First-principles data

Within HSE06 on r2SCAN+rVV10 geometries, a freestanding (001)-oriented tetragonal Hf₀.₅Zr₀.₅O₂ (P42/nmc) thin film with a thickness of 6 cation layers (indexed using lattice parameters 3.6, 3.6 and 5.2 Å, Hf planes alternating with Zr planes, 1 exchange(s) of type O → 2 Cl per 26 Å² on each of the two surfaces) (remark: not checked against measurements; it may have no barrier to the lower form; only metastable; the k-mesh can miss a band edge) is found to have an EA (bulk band edge, mean of both faces) of 4.08 eV.
Within one-shot HSE06 on r2SCAN+rVV10 orbitals and geometries, a free-standing (001) film of 6 cation layers cut from monoclinic (P21/c) HfO2 (2×1 cell, bare, doped with 1 Ti for Hf per 53 Å² cell, dopants in the outermost cation layer) (remark: not checked against measurements; includes a lasting rearrangement of the host; the k-mesh can miss a band edge) is found to have an electron affinity of the surface near the dopants of 3.38 eV.
Within r2SCAN+rVV10, a free-standing (0001) La₂O₃ slab (hexagonal, P-3m1) comprising 4 cation layers (2 added peroxo O on every face per 53 Å² cell, 2×2 surface cell, indices w.r.t. the 3.9 × 3.9 × 6.1 Å cell) (remark: not checked against measurements; the k-mesh can miss a band edge) is found to have an EA (bulk band edge, mean of both faces) of 1.26 eV.
Within r2SCAN+rVV10, a freestanding (101)-oriented nonpolar Pbcn HfO₂ thin film with a thickness of 8 cation layers (Miller indices referred to a 4.9 × 5.7 × 5.2 Å cell, 2 H₂O adsorbed per 41 Å² surface cell on each side) (remark: not checked against measurements; sensitive to the arrangement of H; the k-mesh can miss a band edge) is found to have an EA (bulk band edge, mean of both faces) of 1.73 eV.
Within r2SCAN+rVV10, a suspended 4-cation-layer-thick TiO₂ membrane cut parallel to the (101) plane of anatase (I41/amd) (each face: 1 O sites substituted by 2 Cl per site, 2×1 cell, 39 Å²) (remark: not checked against measurements; the k-mesh can miss a band edge) is found to have an EA (bulk band edge, mean of both faces) of 6.25 eV.
Within one-shot HSE06 on r2SCAN+rVV10 orbitals and geometries, a suspended 6-cation-layer-thick TiO₂ membrane cut parallel to the (101) plane of anatase (I41/amd) (2×1 supercell, non-passivated, 2 Y_Ti and 1 V_O in each 39 Å² cell, dopants placed in the interior (middle) layers) (remark: not checked against measurements; one-shot gaps come out too wide in this compound; the k-mesh can miss a band edge) is found to have a χ (face with higher E_vac) of 4.02 eV, an EA (lower-vacuum-level face) of 3.84 eV and a calculated energy band gap (counting any surface states) of 4.37 eV.